Simulation summary

β-Si3N4(0001) with 6.0 NH2 and 6.0 NH per nm², etch step (*N)2(*NH)SiF + HF(g) → (*N)2SiF2···*NH2 (HF adding across the Si-N back bond (to *NH); biaxially strained by +4%), 1.62 nm² cell / transition-state theory on r2SCAN+rVV10 (remark: this method missed its lab check on barriers; a higher saddle may lie on the way) / log base 10 of the per-second reaction rate constant of the adsorbed species at 25 °C -9.5 / log base 10 of the per-second reaction rate constant of the adsorbed species at 250 °C -0.1 / log base 10 of the per-second reaction rate constant of the adsorbed species at 600 °C 4.9
low-cristobalite SiO2(101) carrying 4.9 single (Q³) SiOH groups per 100 Å², reaction OH* + NH3 → NH2* + H2O (surface group's replacement), in-plane supercell area of 1.63 nm² / transition-state theory on HSE06-D3(BJ)//r2SCAN+rVV10 (remark: not checked against measurements; a higher saddle may lie on the way) / base-10 log of the elementary-step rate constant, in s⁻¹, from the adsorbed initial state at 300 °C -4.1 / base-10 log of the elementary-step rate constant, in s⁻¹, from the adsorbed initial state at 400 °C -1.8